Q: What does r2SCAN+rVV10 give for the reaction Ge-Ge + HCl → Ge-Cl + H-Ge of one molecule with one Ge-Ge bond in GeSe (amorphous) (at one 2.5 Å bond picked as typical, with the attacked Ge bonded to 3 Se and 1 Ge, and the leaving Ge to 4 Ge at angles of 82°, 107° and 112° to the bond, in the product) (remark: a learned potential made the glass)?
A: The Bader charge on Ge at the site of attack is 1.17 e, the Bader charge q(Ge) of the leaving atom is 0.35 e, the Bader charge of the molecule-derived Cl is -0.56 e and the Bader charge on the transferred H atom is -0.29 e.